First-principles data

When the (001) surface plane of germanium (film thickness: 8.5 Å, termination: H) is calculated with MS2 (remark: doubtful: it includes the strain energy of another functional's geometry), the excess energy per unit surface area vs. the bulk and free H₂ molecules is 0.578 J m-2. We ran GGA-PBE on the (110) surface plane of 3C-carborundum (F4̄3m) (film thickness: 12.3 Å, termination: H) and found that its excess energy per unit surface area vs. the bulk and free H₂ molecules is -0.176 J m-2. We ran GGA-PBE on the (111) surface of diamond cubic Si (Fd-3m) (15.8 Å film, hydrogen-capped) and found that its excess energy per unit surface area vs. the bulk and free H₂ molecules is 0.110 J m-2. We ran r²SCAN on the (101̄0) surface plane of ordered Sn₀.₅Ge₀.₅ (P6₃mc) (film thickness: 7.5 Å, termination: H) and found that its excess energy per unit surface area vs. the bulk and free H₂ molecules is 0.372 J m-2. We ran PET-OMat-S (machine-learned potential) on the (100) surface plane of Si₃GeSn₂ (Imm2) (film thickness: 8.2 Å, termination: H) and found that its excess energy per unit surface area vs. the bulk and free H₂ molecules is 0.154 J m-2. When the (111) surface plane of alpha-elemental tin (film thickness: 3.8 Å, termination: H) is calculated with r2SCAN+rVV10 (remark: doubtful: it includes the strain energy of another functional's geometry), the excess energy per unit surface area vs. the bulk and free H₂ molecules is 0.444 J m-2. When the (101̄0) surface plane of wurtzite Si₀.₅Ge₀.₅ (P6₃mc) (film thickness: 13.5 Å, termination: H) is calculated with GGA-PBEsol (remark: doubtful), the excess energy per unit surface area vs. the bulk and free H₂ molecules is 0.266 J m-2. When the (101̄1) surface plane of lonsdaleite (carbon) (film thickness: 16.4 Å, termination: H) is calculated with r²SCAN (remark: doubtful: it includes the strain energy of another functional's geometry), the excess energy per unit surface area vs. the bulk and free H₂ molecules is -0.955 J m-2. When the (100) surface of GeSi5 (Imm2) (7.8 Å film, hydrogen-capped) is calculated with PET-OMAD-S (machine-learned potential), the excess energy per unit surface area vs. the bulk and free H₂ molecules is 0.168 J m-2. When the (112̄0) surface plane of SnSi₂Ge₃ (P3m1) (film thickness: 4.1 Å, termination: H) is calculated with DFT-LDA (remark: doubtful: it includes the strain energy of another functional's geometry), the excess energy per unit surface area vs. the bulk and free H₂ molecules is 0.095 J m-2.